Computed values

wurtzite AlN, Zr-B pair (Zr$_\text{Al}$–B$_\text{Al}$), charge 0, spin 1/2, about C1 symmetry, nucleus: Al with 4 N at 1.89 to 1.91 Å, 5.31 Å from the atom with the most spin; PBEsol on HSE06 geometries (remark: the sign means little, as η is near 1); ²⁷Al C$_{Q}$: -1.27 MHz
sapphire (Al$_{2}$O$_{3}$), Mo atom occupying an Al lattice site (Mo$_\text{Al}$), charge -1, spin 1, about C3 symmetry, nucleus: Al with 6 O at 1.80 to 1.99 Å, 3.49 Å from the atom with the most spin, mean of 3 alike; HSE06; ²⁷Al C$_{Q}$: -4.62 MHz; asymmetry parameter of the electric-field-gradient (EFG) tensor: 0.58; Voronoi spin population of the atom: 0.003 electrons; local s-channel spin population (PAW-sphere projection): 0.002 electrons; site-projected net spin of p character (PAW sphere): 0.002 electrons; d-orbital spin population in the atom's PAW sphere: 0.001 electrons